Computed values

A 2D sheet of ordered Hf0.75Zr0.25S0.5Se1.5 was studied in r2SCAN, where its ionization potential (IP) equals 6.07 eV.
ordered GaP0.5As0.5 (Pmc2_1) was studied in MACE-MPA-0 (machine-learned potential), where its ΔHf equals -0.39 eV/atom.